Calculated properties

Ag2CdGeTe3Se [Cm]
functional: DFT (PBEsol)
modulus of rigidity (Hill average): 14.19 GPa
VRH Young's modulus: 38.66 GPa
maximum zone-centre vibrational frequency of the computational cell: 234.8 cm⁻¹
formation energy referenced to the I-42m phases of Ag2CdGeTe4 and Ag2CdGeSe4: 5.449 meV per atom
Hill-averaged Poisson ratio: 0.362
polycrystalline longitudinal sound velocity: 3.304 km/s